{"formula": "the reaction NbH3Cp2* → NbH3(cyclo[CCHCHCHCH])(Cp)* + H* on Si-terminated NbSi2(10-12)", "xc": "harmonic transition-state theory on optB88-vdW//rev-vdW-DF2", "remark": "the same calculation in rev-vdW-DF2 missed its lab check on barriers; the barrier may be far too high, as the path may not begin at the reactant's lowest pose", "log10 of the forward rate coefficient in s⁻¹ at 200 °C": 9.4, "log10 of the forward rate coefficient in s⁻¹ at 300 °C": 10.0, "log10 of the forward rate coefficient in s⁻¹ at 400 °C": 10.4, "lg(k_rev/s⁻¹) at 300 °C, site-normalised, unit coverages": 3.4, "base-10 logarithm of the reactive sticking coefficient at 300 °C": 0.0}
{"formula": "gaseous InF2Br⁻", "case": "doublet, anion of: bromodifluoroindium", "xc": "ωB97X-D3(BJ)", "net Hirshfeld charge on the In atom [e]": 0.30, "net charge on each F atom from Hirshfeld population analysis [e]": -0.45, "net Hirshfeld charge on the Br atom [e]": -0.41, "Hirshfeld ρs(In)": 0.72, "Hirshfeld ρs per F atom": 0.07, "Hirshfeld ρs(Br)": 0.13}
{"formula": "gaseous Ta(NEt2)2", "case": "name: bis(diethylamido)tantalum", "xc": "ωB97M-V//ωB97X-D3(BJ)", "remark": "not checked against measurements", "ionisation energy (vertical) [eV]": 5.71}
{"formula": "the gas-phase ligand exchange TiF4 + SiH3N(CH3)2 → Ti(N(CH3)2)F3 + SiH3F", "xc": "r2SCAN-D4//ωB97X-D3(BJ)", "remark": "not checked against measurements", "enthalpy of the singlet transition state relative to the separated reactants at 298 K [kJ mol⁻¹]": -4.4}
{"formula": "CH₂OH(ads) → CH₂(ads) + OH(ads) on mixed-terminated (Si/Ti) Ti₅Si₃(0001)", "xc": "harmonic transition-state theory on r2SCAN+rVV10//rev-vdW-DF2", "remark": "the same calculation in rev-vdW-DF2 missed its lab check on barriers; run without spin, with rev-vdW-DF2's change with spin added; the program warned about an electronic state", "log10 of the forward rate coefficient in s⁻¹ at 200 °C": 11.8, "log10 of the forward rate coefficient in s⁻¹ at 300 °C": 12.0, "log10 of the forward rate coefficient in s⁻¹ at 400 °C": 12.2, "lg(k_rev/s⁻¹) at 300 °C, site-normalised, unit coverages": -8.7}
{"formula": "niobium (Nb)", "sg": "#229", "case": "Rh replacing Nb at the peak of the γ-surface path for a 1/2[1-11] displacement on (110)", "xc": "r2SCAN", "Q_Bader(Rh), site nearest the fault plane [e]": -1.52, "nearest-neighbour distance of Rh at the site closest to the fault plane [Å]": 2.708, "Q_Bader(Rh), far from the fault [e]": -1.51, "distance between Rh and its closest neighboring atom, far from the fault [Å]": 2.826, "relaxation volume far from the fault [Å³]": -5.6}
{"formula": "amorphous In-Ga-O with In:Ga = 2:1", "case": "O atom (bonded to 3 Ga at 1.90 to 1.97 Å), quenched, defect-free, sample ID 2", "xc": "r2SCAN with semicore states", "remark": "such values missed their lab check; a learned potential made the glass", "C_Q (e²qQ/h) of ¹⁷O [MHz]": 5.05}
{"formula": "amorphous In-Ga-Zn oxide (In:Ga:Zn = 5:1:6)", "case": "Zn atom (bonded to 5 O at 1.89 to 2.49 Å), defect-free, quenched sample 3", "xc": "HSE06 on r2SCAN geometries", "remark": "such values missed their lab check; a learned potential made the glass", "QCC C_Q for Zn-67 [MHz]": 33.2}
{"formula": "surface step NH₃* + O* → NH₂* + OH* on an Mo(110) slab carrying 8.0 preadsorbed O atoms per nm²", "case": "periodic surface cell of 1.12 square nanometres", "xc": "r2SCAN+rVV10//rev-vdW-DF2", "remark": "the same calculation in rev-vdW-DF2 missed its lab check on clean surfaces' barriers", "energy barrier measured from the isolated adsorbed reactants [eV]": 1.05, "reverse Ea relative to isolated adsorbed products [eV]": 0.81, "ΔΔE_TS (covered − clean, each vs. gas phase) [eV]": 0.54}
{"formula": "tetragonal P42/nmc HfO₂ with Si and Ti substituting 3.12% and 3.12% of the cations, respectively", "case": "stress-free, Hf₃₀SiTiO₆₄ SQS supercell, one configuration", "xc": "r2SCAN+rVV10", "remark": "this method missed its lab check; the tetragonal cell is distorted, and is tetragonal only on average", "average clamped static dielectric constant": 35.5, "lowest principal low-frequency permittivity at constant strain, electronic plus ionic": 19.3, "middle principal static relative permittivity at fixed strain": 40.6, "highest principal static relative permittivity at constant strain": 46.7}
{"formula": "InGaZnO4", "sg": "P2/m", "case": "Hf on In's site next to a vacancy of Zn, Ga and Zn ordered in rows, charge 0, spin 1/2, on the In site with 6 O at a mean 2.19 Å, about C1 symmetry, nucleus: Ga with 5 O at 1.87 to 2.18 Å, 1.89 Å from the atom with the most spin", "xc": "HSE06", "remark": "this charge is never the stable one; the isotropic part lacks core polarization", "principal value of A(⁶⁹Ga) closest to zero [MHz]": -96.2, "middle principal value of A(⁶⁹Ga) by magnitude [MHz]": -97.9, "⁶⁹Ga A-tensor eigenvalue of largest magnitude [MHz]": -100}
{"formula": "adsorbate-free α-Al₂O₃(0001)", "case": "ordered monolayer of the carboxylic acid C12H24O3 (R-COOH → RCOO* + H*, R = 11-hydroxyundecyl, H* on a surface anion), packing density 2.56 molecules/nm², 1 per supercell", "xc": "rev-vdW-DF2", "n(gauche) for the tail bonds [per cell]": 0, "average number of bonds between adsorbate and surface, Nb [per molecule]": 2, "mean molecule–substrate oxygen–aluminum bond distance [Å]": 1.88}
{"formula": "pristine (111) facet of Cu", "case": "ordered monolayer of the phosphonic acid C10H6F17O3P (R-PO(OH)2 → RPO3H* + ½ H2, R = 1H,1H,2H,2H-perfluorodecyl), packing density 3.04 molecules/nm², 1 per supercell", "xc": "BEEF-vdW on rev-vdW-DF2 geometries", "remark": "not checked against measurements", "energy change per molecule on reaction of the gas with the uncoated surface (negative if energy is released) [eV]": -1.65, "substrate work function before coating [eV]": 4.98}
{"formula": "Ni₂Al₃", "sg": "#164", "case": "silicon at the nickel position", "xc": "PBEsol", "remark": "not checked against measurements", "E_f − E_f,min for Si sites, Ni-rich limit bounded by zero native defect formation energy [eV]": 1.50, "E_f − E_f,min for Si sites, Al-rich limit bounded by zero native defect formation energy [eV]": 0.00, "ΔEf relative to the most stable Si site (midpoint chemical potentials) [eV]": 0.73}
{"formula": "an adatom of O on free-standing monolayer SnS (puckered)", "xc": "HSE06", "remark": "such sites, shapes and spins missed their lab check", "overall spin moment when the charge is +2 [Bohr magnetons]": 0.0, "minimum O–Sn distance for defect charge +2 [Å]": 1.92, "O atom height h relative to the outer atomic plane of the sheet at charge +2 [Å]": 1.23, "Bader charge of the O atom in charge state +2 [e]": -1.25, "overall spin moment when the charge is +1 [Bohr magnetons]": 1, "minimum O–Sn distance for defect charge +1 [Å]": 1.92}
{"formula": "the gas-phase ion-pair formation e⁻ + CH3OO → OCH3⁺ (rearranged) + O⁻ + e⁻", "case": "parent molecule: methylperoxyl radical", "xc": "ωB97M-V//ωB97X-D3(BJ)", "remark": "not checked against measurements", "thermochemical onset at 0 K [eV]": 8.33}
{"formula": "gas-phase dissociative ionization e⁻ + CF3CF=CHF → CHF=CF + CF3⁺ + 2 e⁻", "case": "parent molecule: (Z)-1,2,3,3,3-pentafluoropropene", "xc": "PBE0-D3(BJ)//ωB97X-D3(BJ)", "thermochemical onset at 0 K [eV]": 13.59}
{"formula": "gas-phase reaction AlHBr2 → AlBr2 + H", "xc": "a collision-limit estimate on CCSD(T)//PBE0-D3(BJ)", "remark": "not checked against measurements", "upper-limit estimate of log10(k∞ / s⁻¹) at T = 200 °C": -21.7, "upper-limit estimate of log10(k∞ / s⁻¹) at T = 300 °C": -15.0, "upper-limit estimate of log10(k∞ / s⁻¹) at T = 400 °C": -10.3}
{"formula": "amorphous oxide with a metal composition of In:Ga:Zn = 3:1:2", "case": "Zn atom (bonded to 4 O; 3.01 Å from the defect) at an O vacancy holding one H (charge -1; as H on metal; the missing O was bonded to 3 In and 1 Zn; nearest metals Zn at 1.7 Å, In at 2.1 Å, In at 2.4 Å, In at 2.5 Å and In at 3.5 Å)", "xc": "HSE06 on r2SCAN geometries", "remark": "such values missed their lab check; a learned potential made the glass; it may ionize in a larger cell; metals trap two of the electrons, and in HSE06 such forms are almost never as stable as charge +1", "QCC C_Q for Zn-67 [MHz]": -18.1}
{"formula": "isolated neutral Cl–Cs atom pair", "case": "spin treatment: unrestricted, state: lowest found", "xc": "scalar-relativistic Hartree-Fock", "remark": "unlike r2SCAN's", "excess of α over β electrons at an interatomic distance of 0.45 Å": 2, "excess of α over β electrons at an interatomic distance of 1.3 Å": 0.00}
{"formula": "reaction CH₃N(CH₃)CH₂C(CH₃)O(a) → CH₃N(CH₃)CH₂C(CH₂)O(a) + H(a) on δ-Ni₂Si(100), Ni termination, b < a < c axis convention", "xc": "harmonic transition-state theory on rev-vdW-DF2", "remark": "this method missed its lab check on barriers", "log10 of the forward rate coefficient in s⁻¹ at 200 °C": 8.8, "log10 of the forward rate coefficient in s⁻¹ at 300 °C": 9.4, "log10 of the forward rate coefficient in s⁻¹ at 400 °C": 9.8, "lg(k_rev/s⁻¹) at 300 °C, site-normalised, unit coverages": 7.8, "base-10 logarithm of the reactive sticking coefficient at 300 °C": 0.0}
{"formula": "extra Co atom in organosilicate low-k glass (SiCOH) with one methyl group bonded to each Si", "case": "charge state -1, EF at midgap, averaged over the lowest-energy site of each cell", "xc": "r2SCAN", "remark": "not checked against measurements; the glass is a bond-switching model", "E_sol vs. bulk Co [eV]": 4.86, "E_sol vs. isolated Co atom [eV]": 0.24}
{"formula": "gas-phase reaction GeH3(SiH3) → GeH3 + SiH3", "xc": "r2SCAN-D4//PBE0-D3(BJ)", "bond dissociation enthalpy at 298 K [kJ mol⁻¹]": 287.0}
{"formula": "Zr⁺ production in the gas phase through e⁻ + ZrBr → Zr⁺ + Br + 2e⁻", "xc": "r2SCAN-D4//ωB97X-D3(BJ)", "remark": "not checked against measurements; includes a large, rough spin-orbit shift; a ground state's spin is unsure; an atom's spin-orbit lowering may be too small", "thermochemical onset at 0 K [eV]": 10.82}
{"formula": "an isolated pair of neutral Rb and Pb atoms", "case": "lowest electronic state found, classical scattering by the repulsive part of the potential, Pb striking Rb at rest, by laboratory energy", "xc": "scalar-relativistic r2SCAN", "remark": "not checked against measurements", "cross-section for nuclear stopping at an energy of 342 eV [eV Å²]": 815, "cross-section for nuclear stopping at an energy of 1027 eV [eV Å²]": 1520, "cross-section for nuclear stopping at an energy of 3424 eV [eV Å²]": 2860, "cross-section for nuclear stopping at an energy of 10273 eV [eV Å²]": 4680}
{"formula": "clean (110)-oriented RuAl surface", "case": "Ga atom (in ClGa; bonded to Cl, and to 2 Ru of the surface) of reacted GaCl3 (split into ClGa (on Ru) and 2 × Cl (on Al and Ru)), coverage = 1.00/nm2", "xc": "RPBE ΔSCF on r2SCAN+rVV10 geometries", "remark": "its lab check passed, but had no case like this; its calibration, in a metal, may not carry over; other products may be lower", "Ga 2p3/2 BE (vs. EF, one-point calibration to experiment) [eV]": 1116.45}
{"formula": "gas-phase reaction e + RuF(CO)₂ → Ru(CO)₂ + F⁺ + 2e", "xc": "r2SCAN-D4//ωB97X-D3(BJ)", "remark": "not checked against measurements", "thermochemical onset at 0 K [eV]": 22.52}
{"formula": "S on freestanding ML-MoS₂", "case": "adsorbate loading of 0.72 per nm²", "xc": "r2SCAN+rVV10", "deformation energy of the substrate [eV]": 0.03, "adsorbate-surface interaction energy E_int at the adsorbed geometry [eV]": -2.05, "adsorption energy contribution from nonlocal vdW correlation [eV]": -0.16, "adsorption ΔZPE [eV]": 0.04, "highest harmonic vibrational frequency of the adsorbate [cm^-1]": 671}
{"formula": "Si_B in free-standing monolayer h-BN", "xc": "r2SCAN+rVV10", "remark": "depends on the cell's size; not checked against measurements", "formation energy when neutral (from diamond-structure Si and α-B) [eV]": 2.94}
{"formula": "gaseous InH2(AsH3)", "case": "name: (arsine)dihydridoindium", "xc": "r2SCAN-D4//ωB97X-D3(BJ)", "remark": "not checked against measurements", "ionisation energy (vertical) [eV]": 6.83, "adiabatic IP [eV]": 5.99, "E(neutral) − E(anion) with both at the neutral equilibrium geometry [eV]": 0.71, "EA_ad [eV]": 1.28, "VDE of the anion [eV]": 1.73}
{"formula": "In dissolved interstitially in a-Si:H with 10% H", "case": "averaged over cells with only the lowest-energy site of each counted", "xc": "HSE06 on r2SCAN geometries", "remark": "not checked against measurements; a learned potential made the glass; charge or spin leaves the guest in some cells; inside a band", "ε(+3/+1) − Ev [eV]": -0.17}
{"formula": "β-MoB", "sg": "Cmcm", "case": "r2SCAN structure, axes c < a < b", "xc": "r2SCAN + spin-orbit coupling", "ballistic-limit conductance per cross-sectional area, current crossing the (111) plane [×10¹⁵ S/m²]": 1.04}